DFT results

Calculations on As_{Pb} in rock salt lead selenide with r2SCAN+rVV10 yield a QTAIM charge of the As atom with the defect in the +1 charge state of 0.62 e. Calculations on As on Al's site in Ga3AlP4 (space group P-43m) (an ordered alloy) with DFT (r2SCAN) yield a QTAIM charge of the As atom with the defect in the +2 charge state of 0.28 e, a QTAIM charge of the As atom with the defect in the +1 charge state of 0.34 e, a QTAIM charge of the As atom with the defect in the 0 charge state of 0.38 e and a QTAIM charge of the As atom with the defect in the -1 charge state of 0.13 e.